* 3R-WS₂ in R3m, No. 160, pressure: 1.5 GPa: r²SCAN+D3(BJ) (V − V0)/V0 -2.876 %